With DFT-PBE, we obtain for Rh3Pb2S2 [R-3m] (remark: doubtful: it includes the strain energy of another functional's geometry) a formation energy of -0.4 eV/atom.

With rev-vdW-DF2, we obtain for HfTiN (hafnium titanium nitride) [Cmmm, #65] (uniaxially strained by +2.4% along [010]) a density of states within about 0.2 eV of the Fermi level of 0.472 states/eV per atom.